First-principles data

Within RPBE, Ni grain-boundary diffusion in the Σ = 11 (113)[11̄0] symmetric tilt GB of FCC Rh (remark: the same calculation in r2SCAN missed its lab check) is found to have a ΔE for moving the solute from its most stable bulk Rh site to the segregation site (negative = downhill) of -0.08 eV.